PBEsol on HSE06 geometries run on hexagonal La2O3 (P-3m1), Sr on La's site next to Y on La's site, charge 0, spin 1/2, about C1 symmetry, nucleus: La with 7 O at 2.36 to 2.73 Å, 2.66 Å from the atom with the most spin (remark: a lower, rearranged state exists; the isotropic part lacks core polarization) finished: ¹³⁹La Fermi contact hyperfine coupling = -10.2 MHz, anisotropic HF constant b of ¹³⁹La (defined by A∥ = a + 2b) = -0.69 MHz
HSE06 run on ferroelectric orthorhombic hafnium oxide, La dopant on a Hf site paired with a C dopant on an O site (La(Hf)–C(O)), charge 0, spin 1/2, on the O site with 4 Hf at a mean 2.18 Å, about C1 symmetry, nucleus: La with 7 O at 2.28 to 2.77 Å and 1 C at 2.58 Å, part of the defect, 2.58 Å from the atom with the most spin (remark: the electron may be partly the host's own; the isotropic part lacks core polarization) finished: ¹³⁹La Fermi contact hyperfine coupling = -16.1 MHz, anisotropic HF constant b of ¹³⁹La (defined by A∥ = a + 2b) = 7.43 MHz